First-principles data

BiMnO3 (C2/c) / r2SCAN+U / electrons per atom (filled shells, Bi 6s): 1.8 / band centre from the valence band top (filled shells, Bi 6s): -9.45 eV / electrons per atom (filled shells, Bi 6p): 1.3 / band centre from the valence band top (filled shells, Bi 6p): -4.67 eV / electrons per atom (filled shells, Mn 3d): 4.9 / band centre from the valence band top (filled shells, Mn 3d): -4.22 eV
Cs2NaTlF6 (Fm-3m) / r2SCAN / electrons per atom (filled shells, Cs 5p): 5.9 / band centre from the valence band top (filled shells, Cs 5p): -4.30 eV / electrons per atom (filled shells, Tl 6s): 0.6 / band centre from the valence band top (filled shells, Tl 6s): -4.17 eV / electrons per atom (filled shells, Tl 6p): 0.6 / band centre from the valence band top (filled shells, Tl 6p): -2.40 eV
Ba2PdZn7 (P-4m2) / r2SCAN / electrons per atom (filled shells, Ba 5p): 6.0 / band centre from the Fermi level (filled shells, Ba 5p): -13.58 eV / electrons per atom (filled shells, Pd 4d): 9.7 / band centre from the Fermi level (filled shells, Pd 4d): -2.83 eV / electrons per atom (filled shells, Zn 3d): 10 / band centre from the Fermi level (filled shells, Zn 3d): -7.37 eV
Ag4AlSn (P4/mmm) / r2SCAN / electrons per atom (filled shells, Sn 5p): 2.9 / band centre from the Fermi level (filled shells, Sn 5p): -3.52 eV
V2Mo3Al (C2/m) / r2SCAN / electrons per atom (filled shells, V 3d): 3.9 / band centre from the Fermi level (filled shells, V 3d): -1.52 eV / electrons per atom (filled shells, Mo 4d): 5.3 / band centre from the Fermi level (filled shells, Mo 4d): -2.40 eV / electrons per atom (filled shells, Al 3p): 2.4 / band centre from the Fermi level (filled shells, Al 3p): -3.02 eV
NbAuGa2 (P4/mmm) / r2SCAN / electrons per atom (filled shells, Nb 4d): 4.6 / band centre from the Fermi level (filled shells, Nb 4d): -2.52 eV / electrons per atom (filled shells, Au 5d): 9.5 / band centre from the Fermi level (filled shells, Au 5d): -5.50 eV / electrons per atom (filled shells, Ga 4s): 1.1 / band centre from the Fermi level (filled shells, Ga 4s): -7.20 eV
Mg5Rh6Ge (Immm) / r2SCAN / electrons per atom (filled shells, Rh 4d): 8.8 / band centre from the Fermi level (filled shells, Rh 4d): -2.00 eV / electrons per atom (filled shells, Ge 4s): 1.4 / band centre from the Fermi level (filled shells, Ge 4s): -9.37 eV / electrons per atom (filled shells, Ge 4p): 2.9 / band centre from the Fermi level (filled shells, Ge 4p): -4.04 eV
double perovskite NaLa2TaO6 / r2SCAN / electrons per atom (filled shells, O 2p): 4.9 / band centre from the valence band top (filled shells, O 2p): -1.62 eV
Sc2Zr3Ge4 (P21/c) / r2SCAN / electrons per atom (filled shells, Ge 4p): 3.1 / band centre from the Fermi level (filled shells, Ge 4p): -2.68 eV
C10H13Cl3N4Ni (Cc) / r2SCAN+rVV10 / electrons per atom (filled shells, Ni 3d): 8.3 / band centre from the valence band top (filled shells, Ni 3d): -2.36 eV / electrons per atom (filled shells, C 2p): 2.7 / band centre from the valence band top (filled shells, C 2p): -5.39 eV / electrons per atom (filled shells, N 2p): 3.8 / band centre from the valence band top (filled shells, N 2p): -5.92 eV
BaPb2Ti2O7 (R32) / r2SCAN / electrons per atom (filled shells, Ti 3d): 2.1 / band centre from the valence band top (filled shells, Ti 3d): -2.71 eV / electrons per atom (filled shells, O 2p): 4.9 / band centre from the valence band top (filled shells, O 2p): -2.04 eV
K2Ac2RhO7 (R-3c) / r2SCAN / electrons per atom (filled shells, Ac 5f): 0.4 / band centre from the valence band top (filled shells, Ac 5f): -1.85 eV / electrons per atom (filled shells, O 2p): 4.8 / band centre from the valence band top (filled shells, O 2p): -1.95 eV